- Cu single atom + V_Se(top) + V_Se(bottom), nearest pair, in free-standing 1T-PtSe2 monolayer: RPBE on r2SCAN+rVV10 geometries (remark: the same calculation in r2SCAN+rVV10 missed its lab check) E_sheet + E_free atom − E_sheet+atom at the most stable site 2.79 eV, ΔE at the most stable site, relative to an adatom on the defect-free sheet -1.59 eV
- Li/1T-TiS2 monolayer with one upper-face S monovacancy (one Li atom, no substrate): rev-vdW-DF2 on r2SCAN+rVV10 geometries (remark: the same calculation in r2SCAN+rVV10 missed its lab check) E_sheet + E_free atom − E_sheet+atom at the most stable site 3.31 eV, energy at the penetration transition state, referenced to the free atom -1.20 eV, ΔE at the most stable site, relative to an adatom on the defect-free sheet 0.09 eV, transition-state energy of through-layer migration, adatom on the pristine layer as reference 2.19 eV
- single Ta atom on freestanding pristine monolayer ZrS2 in the 1T phase: r2SCAN+rVV10 (remark: this method missed its lab check; may not be converged) E_sheet + E_free atom − E_sheet+atom at the most stable site 5.79 eV, energy at the penetration transition state, referenced to the free atom -3.85 eV, energy at the most stable site relative to bulk Ta 2.52 eV, formation energy of the pass-through transition state, referenced to bulk Ta 4.46 eV
- one Co atom on free-standing pristine monolayer 1H-WSe2, at 4% biaxial tension: HSE06+rVV10 on r2SCAN+rVV10 geometries (remark: the same calculation in r2SCAN+rVV10 missed its lab check) E_sheet + E_free atom − E_sheet+atom at the most stable site 1.77 eV, energy at the penetration transition state, referenced to the free atom -0.55 eV
- isolated Pd atom on free-standing monolayer h-BN with a four-atom hole (one N and its 3 neighbours) passivated by one H on each of its 6 rim atoms: rev-vdW-DF2 on r2SCAN+rVV10 geometries (remark: the same calculation in r2SCAN+rVV10 missed its lab check) E_sheet + E_free atom − E_sheet+atom at the most stable site 1.17 eV, energy at the penetration transition state, referenced to the free atom -0.54 eV, ΔE at the most stable site, relative to an adatom on the defect-free sheet -0.06 eV, transition-state energy of through-layer migration, adatom on the pristine layer as reference 0.57 eV
- one Mo atom on free-standing monolayer 1T-ZrS2 with two S vacancies, one in each face and as close as they can be: rev-vdW-DF2 on r2SCAN+rVV10 geometries (remark: the same calculation in r2SCAN+rVV10 missed its lab check; includes a lasting relaxation of the sheet; the empty opening is metastable) E_sheet + E_free atom − E_sheet+atom at the most stable site 4.66 eV, ΔE at the most stable site, relative to an adatom on the defect-free sheet -0.04 eV
- CuAl2 (copper dialuminide) in I4/mcm, tetragonal, Ti_Al–Ti_Al defect pair, θ phase structure, 96-site supercell, 2.92 Å apart, on lattice sites 2.85 Å apart, sharing 2 host neighbours: PBEsol on rescaled r2SCAN geometries (remark: not checked against measurements) binding energy of the complex (positive if association is favoured) 0.146 eV
- Mo/1T-TiS2 monolayer with one upper-face S monovacancy (one Mo atom, no substrate): HSE06+rVV10 on r2SCAN+rVV10 geometries (remark: the same calculation in r2SCAN+rVV10 missed its lab check) E_sheet + E_free atom − E_sheet+atom at the most stable site 4.01 eV, energy at the penetration transition state, referenced to the free atom -2.36 eV, ΔE at the most stable site, relative to an adatom on the defect-free sheet -0.14 eV, transition-state energy of through-layer migration, adatom on the pristine layer as reference 1.51 eV
- Cu (copper) in Fm-3m, cubic, pair of boron interstitials, 108-site supercell: PBEsol on rescaled r2SCAN geometries (remark: not checked against measurements; the lone B has another site of nearly the same energy; the interaction reaches far, so further shells and periodic images may matter) Eb of the most stable configuration found (Eb > 0 for attraction) 0.365 eV
- one Pd atom on free-standing monolayer 1H-MoTe2 with O in place of one Te of the upper face: RPBE on r2SCAN+rVV10 geometries (remark: the same calculation in r2SCAN+rVV10 missed its lab check) E_sheet + E_free atom − E_sheet+atom at the most stable site 1.77 eV, energy at the penetration transition state, referenced to the free atom -0.03 eV, ΔE at the most stable site, relative to an adatom on the defect-free sheet -0.01 eV, transition-state energy of through-layer migration, adatom on the pristine layer as reference 1.73 eV
- one H atom on free-standing graphene with a six-atom hole (one ring): RPBE-D3(0) on r2SCAN+rVV10 geometries (remark: barely checked against measurements) BE at the most stable site (vs. gas-phase atom, positive if bound) 4.91 eV, energy relative to ½ H2 (at its deepest site) -2.63 eV, energy relative to an adatom on the pristine sheet (at its deepest site) -4.08 eV
- single V adatom on a free-standing h-BN monolayer containing a single N vacancy: rev-vdW-DF2 on r2SCAN+rVV10 geometries (remark: the same calculation in r2SCAN+rVV10 missed its lab check; a lower state that displaces an atom of the sheet isn't counted) E_sheet + E_free atom − E_sheet+atom at the most stable site 2.84 eV, ΔE at the most stable site, relative to an adatom on the defect-free sheet -2.07 eV
- one W atom on free-standing monolayer 1H-WSe2 with a vacancy of one W and all its six Se neighbours: HSE06+rVV10 on r2SCAN+rVV10 geometries (remark: the same calculation in r2SCAN+rVV10 missed its lab check; the empty opening is metastable) E_sheet + E_free atom − E_sheet+atom at the most stable site 8.26 eV, energy at the penetration transition state, referenced to the free atom -7.58 eV, ΔE at the most stable site, relative to an adatom on the defect-free sheet -7.09 eV, transition-state energy of through-layer migration, adatom on the pristine layer as reference -6.40 eV
- single Ta atom on suspended single-layer 1H-WSe2 with one V_Se in the top face: r2SCAN+rVV10 (remark: this method missed its lab check) E_sheet + E_free atom − E_sheet+atom at the most stable site 6.14 eV, energy at the penetration transition state, referenced to the free atom -1.76 eV, energy at the most stable site relative to bulk Ta 2.17 eV, formation energy of the pass-through transition state, referenced to bulk Ta 6.54 eV, ΔE at the most stable site, relative to an adatom on the defect-free sheet -4.15 eV, transition-state energy of through-layer migration, adatom on the pristine layer as reference 0.22 eV
- one V atom on free-standing pristine hexagonal bilayer SiO2: rev-vdW-DF2 on r2SCAN+rVV10 geometries (remark: the same calculation in r2SCAN+rVV10 missed its lab check) E_sheet + E_free atom − E_sheet+atom at the most stable site 0.38 eV, energy at the penetration transition state, referenced to the free atom 0.05 eV
- Al in Fm-3m, Mo-N pair (Mo on Al's site and interstitial N), 108-site supercell, 2.12 Å apart, sharing no host neighbours, N beside 3 Al: DFT-r2SCAN (remark: not checked against measurements; the interaction reaches far, so further shells and periodic images may matter) binding energy of the complex (positive if association is favoured) -0.834 eV
- one Ag atom on free-standing monolayer 1H-MoSe2 with one Se vacancy in the upper face: r2SCAN+rVV10 (remark: this method missed its lab check) E_sheet + E_free atom − E_sheet+atom at the most stable site 2.76 eV, energy at the penetration transition state, referenced to the free atom 2.06 eV, energy at the most stable site relative to bulk Ag 0.41 eV, formation energy of the pass-through transition state, referenced to bulk Ag 5.22 eV, ΔE at the most stable site, relative to an adatom on the defect-free sheet -1.91 eV, transition-state energy of through-layer migration, adatom on the pristine layer as reference 2.90 eV
- one Zr atom on free-standing monolayer h-BN with a four-atom hole (one N and its three neighbours): HSE06+rVV10 on r2SCAN+rVV10 geometries (remark: the same calculation in r2SCAN+rVV10 missed its lab check) E_sheet + E_free atom − E_sheet+atom at the most stable site 14.39 eV, ΔE at the most stable site, relative to an adatom on the defect-free sheet -13.28 eV
- V single atom on pristine 1H-phase WS2 monolayer, free-standing: rev-vdW-DF2 on r2SCAN+rVV10 geometries (remark: the same calculation in r2SCAN+rVV10 missed its lab check; a lower state that displaces an atom of the sheet isn't counted) E_sheet + E_free atom − E_sheet+atom at the most stable site 2.20 eV
- one Zn atom on free-standing monolayer 1H-WS2 with two neighbouring S vacancies in the upper face: rev-vdW-DF2 on r2SCAN+rVV10 geometries (remark: the same calculation in r2SCAN+rVV10 missed its lab check) E_sheet + E_free atom − E_sheet+atom at the most stable site 0.15 eV, energy at the penetration transition state, referenced to the free atom 3.69 eV, ΔE at the most stable site, relative to an adatom on the defect-free sheet 0.00 eV, transition-state energy of through-layer migration, adatom on the pristine layer as reference 3.83 eV
- Co (cobalt) in Fm-3m, cubic, pair of oxygen interstitials, 108-site supercell, 2.46 Å apart, sharing 2 host neighbours, each O beside 6 Co, parallel moments: DFT-r2SCAN (remark: not checked against measurements; r2SCAN overstates cobalt's moment) binding energy of the complex (positive if association is favoured) 0.449 eV
- Au on free-standing 1L h-BN with a V_B whose 3 under-coordinated rim atoms are replaced by O: HSE06+rVV10 on r2SCAN+rVV10 geometries (remark: the same calculation in r2SCAN+rVV10 missed its lab check) E_sheet + E_free atom − E_sheet+atom at the most stable site 0.33 eV, energy at the penetration transition state, referenced to the free atom 3.17 eV, ΔE at the most stable site, relative to an adatom on the defect-free sheet 0.00 eV, transition-state energy of through-layer migration, adatom on the pristine layer as reference 3.49 eV
- one Mn atom on free-standing monolayer 1H-WS2 with two S vacancies, one in each face and as close as they can be: rev-vdW-DF2 on r2SCAN+rVV10 geometries (remark: the same calculation in r2SCAN+rVV10 missed its lab check) E_sheet + E_free atom − E_sheet+atom at the most stable site 2.87 eV, energy at the penetration transition state, referenced to the free atom 0.53 eV, ΔE at the most stable site, relative to an adatom on the defect-free sheet -2.43 eV, transition-state energy of through-layer migration, adatom on the pristine layer as reference 0.97 eV
- one Ir atom on free-standing monolayer 1H-WSe2 with two neighbouring empty Se columns: RPBE on r2SCAN+rVV10 geometries (remark: the same calculation in r2SCAN+rVV10 missed its lab check) E_sheet + E_free atom − E_sheet+atom at the most stable site 5.16 eV, ΔE at the most stable site, relative to an adatom on the defect-free sheet -3.32 eV
- Ag/1T-TiS2 monolayer with one upper-face S monovacancy (one Ag atom, no substrate): RPBE on r2SCAN+rVV10 geometries (remark: the same calculation in r2SCAN+rVV10 missed its lab check) E_sheet + E_free atom − E_sheet+atom at the most stable site 1.34 eV, energy at the penetration transition state, referenced to the free atom 1.07 eV, ΔE at the most stable site, relative to an adatom on the defect-free sheet -0.04 eV, transition-state energy of through-layer migration, adatom on the pristine layer as reference 2.37 eV
- Mn single atom + V_S(top) + V_S(bottom), nearest pair, in free-standing 1T-ZrS2 monolayer: RPBE on r2SCAN+rVV10 geometries (remark: the same calculation in r2SCAN+rVV10 missed its lab check; includes a lasting relaxation of the sheet; the empty opening is metastable) E_sheet + E_free atom − E_sheet+atom at the most stable site 2.45 eV, energy at the penetration transition state, referenced to the free atom -1.15 eV, ΔE at the most stable site, relative to an adatom on the defect-free sheet 0.04 eV, transition-state energy of through-layer migration, adatom on the pristine layer as reference 1.33 eV
- Mo (molybdenum) in Im-3m, cubic, H_i-N_i defect pair, 108-site supercell, 3.03 Å apart, sharing 1 host neighbour, H beside 4 Mo, N beside 6 Mo: DFT-r2SCAN (remark: not checked against measurements; the interaction reaches far, so further shells and periodic images may matter) binding energy of the complex (positive if association is favoured) -0.098 eV
- one Co atom on free-standing pristine monolayer 1H-MoSe2: r2SCAN+rVV10 (remark: this method missed its lab check) E_sheet + E_free atom − E_sheet+atom at the most stable site 2.00 eV, energy at the penetration transition state, referenced to the free atom -1.19 eV, energy at the most stable site relative to bulk Co 2.89 eV, formation energy of the pass-through transition state, referenced to bulk Co 3.70 eV
- Pd adatom on free-standing 1L 1H-MoS2 with one V_Mo point defect: rev-vdW-DF2 on r2SCAN+rVV10 geometries (remark: the same calculation in r2SCAN+rVV10 missed its lab check) E_sheet + E_free atom − E_sheet+atom at the most stable site 6.16 eV, energy at the penetration transition state, referenced to the free atom -5.75 eV, ΔE at the most stable site, relative to an adatom on the defect-free sheet -3.82 eV, transition-state energy of through-layer migration, adatom on the pristine layer as reference -3.40 eV
- V adatom on free-standing graphene with a divacancy having 4 edge C atoms substituted by N: r2SCAN+rVV10 (remark: this method missed its lab check) E_sheet + E_free atom − E_sheet+atom at the most stable site 7.94 eV, energy at the penetration transition state, referenced to the free atom -7.82 eV, energy at the most stable site relative to bulk V -3.03 eV, formation energy of the pass-through transition state, referenced to bulk V -2.91 eV, ΔE at the most stable site, relative to an adatom on the defect-free sheet -6.86 eV, transition-state energy of through-layer migration, adatom on the pristine layer as reference -6.74 eV
- W adatom on free-standing graphene with a tetravacancy (one C and its three nearest neighbours removed): HSE06+rVV10 on r2SCAN+rVV10 geometries (remark: the same calculation in r2SCAN+rVV10 missed its lab check) E_sheet + E_free atom − E_sheet+atom at the most stable site 6.69 eV, ΔE at the most stable site, relative to an adatom on the defect-free sheet -6.14 eV
- one Ga atom on free-standing pristine graphene: RPBE on r2SCAN+rVV10 geometries (remark: the same calculation in r2SCAN+rVV10 missed its lab check; may not be converged) E_sheet + E_free atom − E_sheet+atom at the most stable site 0.48 eV, energy at the penetration transition state, referenced to the free atom 8.92 eV